Simulation summary

NH2/NH-terminated β-Si3N4(10-10) with 4.5 NH2 nm⁻² and 4.5 NH nm⁻², N atom (in C6H18HfN3; bonded to 2 C and Hf; one of 3 alike) of the adsorbed product of the step N-H* + Hf(NMe2)4 → N-Hf(NMe2)3* + HNMe2, adsorption density 0.76 nm⁻²
functional: r2SCAN+rVV10
remark: the product may have lower forms
bond length N-C: 1.45 Å
bond length N-Hf: 2.08 Å
height above the adsorbate-free surface's top heavy atom: 1.1 Å

bare Ru(0001), N atom (in C4H12N2Ti; bonded to 2 C and Ti, and to Ru of the surface) of the adsorbed product of the step Ti(NMe2)3* → Ti(NMe2)2* + NMe2* (earlier: Ti(NMe2)4 dissociates at its bond to NMe2), coverage 0.99 per nm²
functional: r2SCAN+rVV10
remark: the product may have lower forms
bond length N-C: 1.46 Å
bond length N-Ti: 2.04 Å
bond length N-Ru (to the surface): 2.17 Å
height above the adsorbate-free surface's top heavy atom: 2.3 Å

hydroxylated α-Al2O3(0001) termination with 15.3 μ-OH/nm², N atom (in C10H24MoN3; bonded to C and Mo; accepting an H bond from O; one of 2 alike) of the adsorbed product of the step O-H* + Mo(NtBu)2(NMe2)2 → O-Mo(NtBu)2(NMe2)* + HNMe2, adsorption density 0.73 nm⁻²
functional: r2SCAN+rVV10
remark: the product may have lower forms
bond length N-C: 1.44 Å
bond length N-Mo: 1.76 Å
hydrogen-bond length from H to its acceptor (accepted from O): 2.13 Å
height above the adsorbate-free surface's top heavy atom: 2.7 Å

α-cristobalite SiO2(101) with a surface Si–CH3 density of 4.9 nm⁻², N atom (in C2H6N; bonded to 2 C, and to C of the surface) of reacted Sn(NMe2)4 (split into C7H21N3Sn (with CH3 from the slab, with no bond to the surface) and C2H6N (on Si)), adsorption density 0.61 nm⁻²
functional: r2SCAN+rVV10
remark: other products may be lower
bond length N-C: 1.46 Å
bond length N-C (to the surface): 1.46 Å
height above the adsorbate-free surface's top heavy atom: 3.3 Å

clean CoSi2(111) surface with Si–Co–Si trilayer termination, N atom (in C8H24N4Ta; bonded to 2 C and Ta; one of 3 alike) of reacted Ta(NMe2)5 (split into C8H24N4Ta (on Co and Si) and C2H6N (on Si)), adsorption density 0.91 nm⁻²
functional: r2SCAN+rVV10
remark: other products may be lower
bond length N-C: 1.45 Å
bond length N-Ta: 2.01 Å
height above the adsorbate-free surface's top heavy atom: 3.1 Å

amorphous HfO2 bearing 6.7 OH groups per square nanometer, N atom (in C8H25N4Sn; bonded to 2 C and Sn) of reacted Sn(NMe2)4 (turned into C8H25N4Sn (with H from the slab, on Hf and O)), adsorption density 0.84 nm⁻²
functional: r2SCAN+rVV10
remark: one small patch, and a learned potential made the glass; other products may be lower
bond length N-C: 1.44 Å
bond length N-Sn: 2.07 Å
height above the adsorbate-free surface's top heavy atom: 2.2 Å

amorphous InGaZnO4 bearing 6.9 OH groups per square nanometer, N atom (in C6H18N3Ti; bonded to 2 C and Ti, and to Ga of the surface) of the adsorbed product of the step O-H* + Ti(NMe2)4 → O-Ti(NMe2)3* + HNMe2, adsorption density 0.86 nm⁻²
functional: r2SCAN+rVV10
remark: one small patch, and a learned potential made the glass; the surface is metastable, as it has a lower form; the product may have lower forms
bond length N-C: 1.47 Å
bond length N-Ti: 2.23 Å
bond length N-Ga (to the surface): 1.96 Å
height above the adsorbate-free surface's top heavy atom: 0.8 Å

4H-silicon carbide, complex formed by interstitial N and a substitutional P impurity at the Si site, 4H, q = 0, Cs symmetry
functional: PBEsol at r2SCAN's lattice
bond length N-C (at the defect): 1.415 Å
bond length P-N (at the defect): 1.580 Å